Calculated properties

| Compound | Theory | Result |
|---|---|---|
| (20-21) GB in Ru with C inserted in interstice 1 | LDA (CP2K, unrelaxed, minimal basis) | specific grain boundary resistance 0.3877 fΩ m² |
| P-doped a-Ti0.33Si0.67/Si contact (sample 2, dopant on Si site 1 in plane 3, with 4 Si neighbors) | PET-MAD (a learned potential, unrelaxed) | bulk-to-site segregation energy -0.199 eV |
| O on Pb(111) | r2SCAN (our DFT code, four layers) | ΔE_ads(O, θ = 1/4 ML) -1.44 eV; incremental adsorption energy of O from 1/4 to 1/2 ML coverage -1.48 eV; incremental adsorption energy of O from 1/2 to 1 ML coverage -1.56 eV; ΔΦ at 1/4 ML 0.22 eV |
| Ga-doped a-Co0.50Si0.50/Si contact (sample 2, dopant on Si site 2 in plane 4, with 4 Si neighbors) | r2SCAN (our DFT code, unrelaxed, k points: 4) | bulk-to-site segregation energy -0.193 eV; change in electron Schottky barrier height 0.414 eV |